Task: estimate the r2SCAN result for a single N atom inserted into amorphous Ti₃₅Si₂₂N₄₃ (one amorphous cell, bottleneck saddle of the minimum-barrier percolation path, Si 1.71 Å, Ti 1.92 Å, Ti 2.15 Å nearby, zero-point energy excluded) (remark: not checked against measurements; a most stable site has a host atom moved to another place, and a lower one may have been missed; exchange with the host's own atoms wasn't searched, and may be easier; for H in metallic glasses such barriers are mostly above the measured ones; a learned potential made the glass).
Answer: diffusion energy barrier 3.24 eV